Computed values

formula, symmetry, case, experiment, theory, remark, result
SrTeSe2, "Pmn21, #31", -, -, r2SCAN, -, powder SHG coefficient 142 pm/V; max. d_SHG (all polarizations parallel) 233 pm/V; Miller's rule coefficient Δ 0.207 pm/V
L10 MnPd, "P4/mmm, #123", -, -, r2SCAN, -, average linear thermal expansivity at room temperature 12.6 ppm/°C; average linear CTE (300–1000 K) 13.2 ppm/°C; mean linear CTE at room temperature (full QHA) 13.6 ppm/°C; electronic contribution to the thermal expansion coefficient 0.1 ppm/°C; average Gruneisen parameter at room temperature 1.96; thermal pressure coefficient γV at room temperature 5.2 MPa/K
Mg3Ni2Ga, Fd-3m, -, -, r2SCAN, -, centroid of the Mg-projected phonon DOS 228 cm-1; centroid of the Ni-projected phonon DOS 167 cm-1; centroid of the Ga-projected phonon DOS 168 cm-1
BaZr(PO4)2, P-3m1, holes, -, r2SCAN+SOC, "The holes are so heavy that they may hop rather than move in bands, which the calculation assumes", S at carrier concentration 1e+18 cm⁻³ and T = 600 K 871 uV/K; S at carrier concentration 1e+19 cm⁻³ and T = 600 K 672 uV/K; S at carrier concentration 1e+20 cm⁻³ and T = 600 K 474 uV/K; S at carrier concentration 1e+21 cm⁻³ and T = 600 K 275 uV/K
hexagonal WSi2, P6222, -, "WSi2 (I4/mmm): linear thermal expansion coefficient 11.3 10⁻⁶/K (along c); WSi2 (tetragonal, I4/mmm): linear thermal expansion coefficient 7.5 10⁻⁶/K (single crystal, in the basal plane, 293 to 1073 K)", r2SCAN, -, thermal expansion coefficient along the a axis at room temperature 8.4 ppm/°C; linear thermal expansion coefficient αb at room temperature 8.4 ppm/°C; axial thermal expansivity αc at room temperature 4.4 ppm/°C
ScSe2, C2/m, electrons, -, HSE06+SOC, -, maximum power factor per unit relaxation time (PF/τ) at room temperature 11 ×10¹⁰ W/(m K² s); maximum power factor per unit relaxation time (PF/τ) at 600 K 27 ×10¹⁰ W/(m K² s); maximum power factor per unit relaxation time (PF/τ) at 900 K 46 ×10¹⁰ W/(m K² s)
Ag2MgGeO4, "I-4, #82", -, -, r2SCAN, signs depend on the cell's orientation, linear electrooptic coefficient r63 (ionic term) 2.63 pm/V; linear electrooptic coefficient r41 (ionic term) -0.19 pm/V; linear electrooptic coefficient r13 (ionic term) -1.20 pm/V; linear electrooptic coefficient r51 (ionic term) -0.38 pm/V
SrB4O6F2, "P-1, #2", n-type carriers, -, r2SCAN+SOC, -, maximum power factor per unit relaxation time (PF/τ) at room temperature 3.4 ×10¹⁰ W/(m K² s); maximum power factor per unit relaxation time (PF/τ) at 600 K 9.5 ×10¹⁰ W/(m K² s); maximum power factor per unit relaxation time (PF/τ) at 900 K 17 ×10¹⁰ W/(m K² s)